DFT results

tetragonal TaMnAl2 (P4/mmm), keeping the VMnAl2 lattice
functional: HSE06 hybrid DFT
remark: doubtful
incompressibility: 168 GPa